First-principles data

tetragonal Ni4Cd2Ga3 (I4/mmm)
functional: r²SCAN
compression modulus: 128 GPa

Sr4Be2Sb2S3 (P-3m1), (0001) surface
functional: r²SCAN+rVV10
surface energy γ: 0.46 J/m^2

tetragonal ZnV7O16 (P-4)
functional: r²SCAN+U
remark: the magnetic order is undecided
total magnetic moment per atom: 0.21 μB/atom

tetragonal Na2Nb4O5Cl2 (I4/mmm)
functional: r²SCAN
total magnetic moment per atom: 0.00 μB/atom

tetragonal Hf2N (I41/amd), dilute Cu impurity
functional: r²SCAN
E_sol(Cu): 2.53 eV
solution energy of Cu at the solubility limit: 3.07 eV
volume change per Cu solute atom: -2.9 Å^3
ΔH_sol(saturation) − ΔH_sol(elemental reference): 0.54 eV

orthorhombic Mn2SnO6 (Pnma)
functional: r²SCAN+U
total magnetic moment per atom: 0.00 μB/atom

orthorhombic BaNbO3 (Cmcm)
functional: r²SCAN+rVV10
total magnetic moment per atom: 0.00 μB/atom

orthorhombic K2ZnSi (Cmcm)
functional: r²SCAN
theoretical density: 2.35 g/cm³
ΔE vs. competing phases: -1 meV atom⁻¹
E_coh: 2.06 eV atom⁻¹

triclinic InGa2S4 (P1)
functional: r²SCAN+rVV10
total magnetic moment per atom: 0.00 μB/atom

orthorhombic Cu6PtO8 (Immm)
functional: r²SCAN+U
G: 30 GPa
modulus of elasticity: 83 GPa

α-Fe2O3 (R-3c), (10-14) surface
functional: r²SCAN+U
surface energy γ: 1.53 J/m^2
observed: Fe2O3 (R-3c): mean surface energy 1.35 J/m² (300 K)

monoclinic Ca2BiScO6 (P21/c)
functional: PBEsol
theoretical density: 5.60 g/cm³
ΔE vs. competing phases: -20 meV atom⁻¹

KSc2OTe2 (P4/mmm)
functional: r²SCAN
ΔEf: -2.02 eV atom⁻¹

tetragonal BaY2MgAl2Hf2O12 (I-42d)
functional: HSEsol
cell volume per atom: 12.6 Å^3/atom

tetragonal Pd8Zn2Se (P4/mmm)
functional: r²SCAN
compression modulus: 158 GPa

(101) tetragonal ZnGa2SiAs4 surface (P-42m)
functional: r²SCAN+rVV10
surface energy γ: 1.03 J/m^2

(111) cubic Th7ZrN8H8 surface (F-43m)
functional: r²SCAN
remark: may be polar
surface energy γ: 1.53 J/m^2

monoclinic Sr23Zr4GeO32 (Cm)
functional: PBE0
cell volume per atom: 17.4 Å^3/atom

(111) monoclinic ThHfO4 surface (P2/c)
functional: r²SCAN+rVV10
surface energy γ: 1.48 J/m^2

orthorhombic Ga2Nb5O10 (Amm2)
functional: r²SCAN
calculated VBM–CBM gap: 0.00 eV

tetragonal Fe2Pt4Si (P4/mmm)
functional: r²SCAN
theoretical density: 14.92 g/cm³
ΔE vs. competing phases: 27 meV atom⁻¹
E_coh: 5.74 eV atom⁻¹
density of states at the Fermi level: 0.41 per eV per atom

monoclinic NaAgSiS3 (P21), no spin
functional: r²SCAN+rVV10
ΔEf: -0.81 eV atom⁻¹

(100) tetragonal Y2CO surface (I41/amd)
functional: r²SCAN
remark: on (100), N next to Y, H to C
EFS(NH3 dissociation, adjacent fragments, r²SCAN): -1.72 eV

cubic Sr3PbAl2Sb2O12 (Pn-3m)
functional: r²SCAN
total magnetic moment per atom: 0.00 μB/atom

trigonal MgSn5Si4Te12 (P312)
functional: r²SCAN+rVV10
cell volume per atom: 32.5 Å^3/atom

triclinic Bi2GeTe5 (P-1)
functional: r²SCAN+rVV10
calculated VBM–CBM gap: 0.30 eV

tetragonal NaZnAs (P4/nmm)
functional: r²SCAN+rVV10
cell volume per atom: 19.9 Å^3/atom

(01-1) triclinic K7SrAl8O15N surface (P-1)
functional: r²SCAN
ionization potential (IP): 2.99 eV

rhombohedral Mg8TiHg7 (R3m)
functional: r²SCAN
ΔEf: -0.17 eV atom⁻¹

(102) tetragonal NiPtZn2 surface (P4/mmm), no spin
functional: r²SCAN
electron work function: 4.95 eV

InSb, H interstitial (H(i))
functional: r²SCAN+rVV10
binding energy of a single interstitial H atom: -1.58 eV
relaxation volume of one H interstitial: 25.7 Å^3
change in total cell magnetisation on addition of one hydrogen atom: 0.00 Bohr magnetons

rhombohedral Sr6CdZr(BO3)6 (R-3)
functional: r²SCAN
ΔEf: -2.99 eV atom⁻¹